Calculated properties

[DFT (r2SCAN)] La3MgO [Pm-3m]: formation energy = -1.35 eV per atom
[DFT (LDA)] Co3TaS4 [P-43m] (remark: not the ground state; doubtful: it includes the strain energy of another functional's geometry): formation energy = -0.47 eV per atom
[DFT (LDA)] Ag3AuCa [I4mm] (remark: doubtful: it includes the strain energy of another functional's geometry): formation energy = -0.22 eV per atom
[vdW-DF-cx] HgAg2SiTe4 [I-42m]: formation energy = 0.04 eV per atom
[DFT-PBEsol] Pt2Ti2GeSi [R3m]: formation energy = -0.94 eV per atom
[r²SCAN+rVV10+SOC] IrTaZr2 [P42/mmc]: formation energy = -0.47 eV per atom
[DFT (LDA)] ZnAuTiMg [F-43m]: formation energy = -0.36 eV per atom
[DFT (LDA)] Zn2Si2P2SbAs [C2]: formation energy = -0.15 eV per atom
[hybrid DFT (HSE06)] Hf4CO [P2/m]: formation energy = -1.26 eV per atom
[DFT-PBEsol] As2CuO4 [P4/ncc] (remark: not the ground state): formation energy = -1.00 eV per atom
[PET-MAD-S 1.6 (machine-learned potential)] BiScLi2Te4 [P2/m]: formation energy = -0.98 eV per atom
[hybrid DFT (HSE06)] AlGa2B2P5 [Cm]: formation energy = -0.36 eV per atom
[DFT (r2SCAN)] zirconium sulfocarbide MAX phase [P63/mmc]: formation energy = -1.60 eV per atom
[hybrid DFT (HSE06)] LuLaCN2O2 [P3m1]: formation energy = -2.23 eV per atom
[hybrid DFT (HSE06)] AlRuMo6C4 [P-6m2] (remark: doubtful: it includes the strain energy of another functional's geometry): formation energy = 0.03 eV per atom
[r²SCAN+rVV10] Mg2Pb3Se2Te3 [Imm2]: formation energy = -0.75 eV per atom
[DFT (LDA)] InBNP [Pmc21] (remark: doubtful: it includes the strain energy of another functional's geometry): formation energy = -0.24 eV per atom
[hybrid DFT (HSE06)] AgYSr2Te4 [P2/m] (remark: doubtful: it includes the strain energy of another functional's geometry): formation energy = -1.47 eV per atom
[hybrid DFT (HSE06)] SnZn3CdO6 [R3m]: formation energy = -1.36 eV per atom
[r²SCAN+D3(BJ)] LuNbO4 (lutetium orthoniobate) [P2/c]: formation energy = -3.45 eV per atom
[r²SCAN-L] AlV [Cmcm]: formation energy = -0.18 eV per atom
[DFT (LDA)] CuBiO2 [P63/mmc]: formation energy = -0.99 eV per atom
[DFT-PBEsol] Ba2CN2I2 [C2/m]: formation energy = -1.36 eV per atom
[r²SCAN+SOC] HfNb3CN3 [P4mm]: formation energy = -1.20 eV per atom
[PET-MAD-S 1.6 (machine-learned potential)] ZnMo [P21/m]: formation energy = 0.01 eV per atom
[DFT (r2SCAN)] WGeSi [Cmmm]: formation energy = -0.06 eV per atom
[DFT (r2SCAN)] Ca2P [Pnnm]: formation energy = -1.01 eV per atom
[PBEsol+D3] In3AlN2P2 [Amm2]: formation energy = -0.23 eV per atom
[HSE06+D3(BJ)] IBr (iodine(I) bromide) [P21/c] (remark: doubtful: it relaxed to a cell whose proportions differ from the given one's by over 8%): formation energy = -0.44 eV per atom [experiment: IBr (Cmc21): formation enthalpy -10.5 kJ/mol (298 K)]
[hybrid DFT (HSE06)] Al3Ag [Cmcm] (remark: doubtful: it includes the strain energy of another functional's geometry): formation energy = 0.02 eV per atom
[DFT (LDA)] In3B2As5 [Imm2]: formation energy = 0.04 eV per atom
[SCAN] Sn2SSe [I41/amd]: formation energy = -0.37 eV per atom